HSE06 with independent particles predicts that AlAsO4 [Cmmm, orthorhombic] (wavelength: 589) has an absorption coefficient at 589 nm on HSE06's bands of 0 per μm, an electronic permittivity by independent particles on HSE06's bands of 3.42 and a Abbe number on HSE06's bands of 54.1.

HSE06 with independent particles gives ZnSnO2 [Pca21] (wavelength: 589) an absorption coefficient at 589 nm on HSE06's bands of 0 per μm, an electronic permittivity by independent particles on HSE06's bands of 4.35 and a Abbe number on HSE06's bands of 11.3.

HSE06 with independent particles gives B1 SrTe (wavelength: 589) an absorption coefficient at 589 nm on HSE06's bands of 0 per μm and an electronic permittivity by independent particles on HSE06's bands of 5.27.

HSE06 with independent particles gives CdCN2 [P6_3/mmc, hexagonal] (wavelength: 589) an absorption coefficient at 589 nm on HSE06's bands of 0 per μm, an electronic permittivity by independent particles on HSE06's bands of 3.95 and a Abbe number on HSE06's bands of 28.3.